GGA-PBEsol gives the (10-10) surface of Sc3IrGa5 (P-62m) (11.4 Å film) a DOS near EF (about ±0.2 eV) of 0.664 states/eV per atom.
r²SCAN+rVV10 predicts that the (110) facet of tetragonal ZnRh₅Fe₄ (P4/mmm, #123) (8.4 Å thick layer) has a DOS near EF (about ±0.2 eV) of 0.434 states/eV per atom, a spin polarization P close to the Fermi level of -43.07 % and a largest on-site spin moment of 3.486 μ_B.
GGA-PBEsol gives the (11-20) facet of rhombohedral Sc₂SiS (R-3m, #166) (7.4 Å thick layer) a DOS near EF (about ±0.2 eV) of 0.543 states/eV per atom.
HISS gives the (101) surface of Nb2Co2In (P4/mbm) (4.2 Å film) a DOS near EF (about ±0.2 eV) of 0.499 states/eV per atom.
GGA-PBEsol predicts that a (110)-oriented film of AuMgBa₂ (approximately 8 Å thick, indexed in the ordered unit cell, with Cu on the outermost Au sites) has a DOS near EF (about ±0.2 eV) of 1.134 states/eV per atom.
LDA gives the (110) facet of tetragonal NiMgN (P4/mmm, #123) (13.2 Å thick layer) a DOS near EF (about ±0.2 eV) of 0.620 states/eV per atom.
optPBE-vdW predicts that tetragonal CoRhCaP₂ (I-4m2, #119) has a DOS near EF (about ±0.2 eV) of 0.617 states/eV per atom, a spin polarization P close to the Fermi level of 13.81 % and a largest on-site spin moment of 0.451 μ_B.
mBEEF gives the (001) surface of HfAuIn (Cmcm) (6.8 Å film) a DOS near EF (about ±0.2 eV) of 0.615 states/eV per atom.
rev-vdW-DF2 predicts that a sheet of HfBiTe (R-3m) (4 layers) has a DOS near EF (about ±0.2 eV) of 0.473 states/eV per atom.
LDA gives monoclinic MoZrS₂Te₂ (Cm, #8) a DOS near EF (about ±0.2 eV) of 0.726 states/eV per atom.
HSEsol predicts that tetragonal CuTiHf (P4/nmm, #129) has a DOS near EF (about ±0.2 eV) of 0.371 states/eV per atom.
LDA gives tetragonal Zn₃RuHf₄ (P4/mmm, #123) a DOS near EF (about ±0.2 eV) of 0.395 states/eV per atom.